Computed values

With DFT-r2SCAN, we obtain for Bi on Si's site next to C on Si's site in diamond cubic Si (Fd-3m) (charge +1, C3v symmetry, atom: the defect's C, with 3 Si and 1 Bi as neighbours) a highest single-atom vibrational wavenumber with all other atoms frozen of 581 cm^-1, a ν̃_E (intermediate-stiffness axis, all other atoms fixed) of 581 cm^-1 and an Einstein-oscillator wavenumber ν̃_E for one atom vibrating along its axis of smallest force constant in an otherwise rigid lattice of 469 cm^-1.
Calculations on a F interstitial in 4H-SiC (4H polytype, charge +1, Cs symmetry, atom: the defect's F, with 1 C and 1 Si as neighbours) with RPBE at r2SCAN's lattice yield a highest single-atom vibrational wavenumber with all other atoms frozen of 712 cm^-1.
With DFT-r2SCAN, we obtain for Si substituting for Hf next to Si substituting for Hf in ferroelectric orthorhombic HfO₂ (charge 0, C1 symmetry, atom: the defect's Si with the shorter distance to its nearest O, with 5 O as neighbours) a highest single-atom vibrational wavenumber with all other atoms frozen of 560 cm^-1, a ν̃_E (intermediate-stiffness axis, all other atoms fixed) of 505 cm^-1 and an Einstein-oscillator wavenumber ν̃_E for one atom vibrating along its axis of smallest force constant in an otherwise rigid lattice of 396 cm^-1.
Calculations on B on Si's site next to O on N's site in β-Si3N4 (P63/m) (charge 0, Cs symmetry, atom: the defect's O, with 2 Si as neighbours) with DFT-r2SCAN yield a highest single-atom vibrational wavenumber with all other atoms frozen of 867 cm^-1, a ν̃_E (intermediate-stiffness axis, all other atoms fixed) of 521 cm^-1 and an Einstein-oscillator wavenumber ν̃_E for one atom vibrating along its axis of smallest force constant in an otherwise rigid lattice of 365 cm^-1.
With HSE06 at r2SCAN's lattice, we obtain for F substituting for O next to Al substituting for Si in α-quartz SiO₂ (P3₂21, trigonal) (charge 0, C1 symmetry, atom: the defect's Al, with 3 O and 1 F as neighbours) a highest single-atom vibrational wavenumber with all other atoms frozen of 657 cm^-1.
With DFT-r2SCAN, we obtain for C substituting for O in α-Al₂O₃ (R3̄c, rhombohedral) (charge 0, C2 symmetry, atom: the defect's C, with 4 Al as neighbours) a highest single-atom vibrational wavenumber with all other atoms frozen of 826 cm^-1, a ν̃_E (intermediate-stiffness axis, all other atoms fixed) of 608 cm^-1 and an Einstein-oscillator wavenumber ν̃_E for one atom vibrating along its axis of smallest force constant in an otherwise rigid lattice of 398 cm^-1.